First-principles data

Calculations on CrBiCl6 (C2, monoclinic) (lattice fixed to that of BiCrBr6) with PBEsol+DMFT yield a theoretical E_gap of 2.02 eV.
Calculations on As2SO2 (C2, monoclinic) (+4.5% biaxial strain in (001), no Poisson relaxation) with HSE06+D3 yield a theoretical E_gap of 3.61 eV.
With hybrid DFT (HSE06), we obtain for CaB6 (Pm-3m, cubic) (lattice fixed to that of BaB6) (remark: doubtful) a theoretical E_gap of 0.70 eV. In experiments on unstrained CaB6 (Pm-3m), the band gap is 1.0 eV.
With HSE06+D3(BJ), we obtain for Re2Ta2S5Te3 (P3m1, trigonal) a theoretical E_gap of 0.00 eV.